DFT results

At the r²SCAN molecular dynamics level, one impact of a neutral 35 eV Ar atom on a-SiO2 with surface Si–CH3 groups (4.1 nm⁻²) (polar angle 0°, aim offset 0.1 Å from the middle of the largest open gap between the top atoms, incoming line 1.83 Å from O (1.7 Å below top) and 1.53 Å from O (2.5 Å below top), 0 K substrate, depths below the host's highest atom, negative above it) (remark: one trajectory, not a mean; a learned potential made the glass) shows a depth of the projectile (at 31.8 fs) of 2.01 Å, a depth of the projectile (at 37.8 fs) of 2.53 Å, a depth of the projectile (at 135.5 fs) of 3.19 Å, a depth of the projectile (at 299 fs) of 2.37 Å, a depth of the projectile (at 456.5 fs) of 1.66 Å and a depth of the projectile (at 665 fs) of -2.96 Å. According to r²SCAN molecular dynamics, one impact of a neutral 25 eV Ar atom on β-phase Si3N4(0001) with NH2 at 6.0 and NH at 6.0 per nm², following replacement of 6.0 NH2 per nm² with F (θ = 0° from the surface normal, impact parameter b = 0.14 Å (H, height 0.7 Å) and 0.53 Å (N, depth 0.2 Å), T_slab = 0 K, depth = 0 at the topmost host atom, negative above) (remark: one trajectory, not a mean) has a depth of the projectile (at 1.2 fs) of -3.64 Å, a depth of the projectile (at 7.1 fs) of -2.99 Å, a depth of the projectile (at 13 fs) of -2.35 Å, a depth of the projectile (at 20 fs) of -1.64 Å, a depth of the projectile (at 27.8 fs) of -1.04 Å and a depth of the projectile (at 28.5 fs) of -1.00 Å.